DFT results

ordered Ga0.7Al0.3 [#2]
functional: PBEsol
remark: doubtful
density of states within about 0.4 eV of the Fermi energy: 0.354 states/eV per atom